Calculated properties

* TlCuScF6 (space group C2, monoclinic): HSE06 maximum absolute site-projected moment within Cu spheres 0.83 μB